DFT results

Compound, Space group, System, Method, Remark, Result
orthorhombic LuCuPbSe3, Cmcm, "Zr-on-Lu substitution, 1 in 6", PET-OMat-S (machine-learned potential), -, substitution energy 1.31 eV
trigonal MgZrPd, P31m, "Nb-on-Zr substitution, 1 in 9", DFT (PBEsol), -, density of states within about 0.4 eV of the Fermi level 0.807 states/eV per atom
monoclinic Ca2LaYGa4Si3Ge, Cm, -, DFT (PBEsol), -, calculated band gap 0.00 eV
tetragonal PbTe3, P4/nmm, "(1 0 0) face, 6.7 Å film", DFT (r2SCAN), doubtful, density of states within about 0.2 eV of the Fermi level 0.307 states/eV per atom
WTiSiC3, P3m1, "Ge substituting for C (next to 1 Ti and 3 W), 1 in 12", hybrid DFT (HSE06), -, density of states within about 0.4 eV of the Fermi level 0.246 states/eV per atom
orthorhombic AuAg4Sn, Amm2, "(1 1 0) face, 7.7 Å film", AM05, -, calculated band gap 0.00 eV
CsCl-type CoSi, Pm-3m, "Mo substituting for Co, 1 in 16", r²SCAN+rVV10, -, substitution energy 0.52 eV
cubic ZrNiCuAl, F-43m, -, EAM (force field), -, lowest optical phonon at the zone centre (negative if imaginary) 161.5 cm⁻¹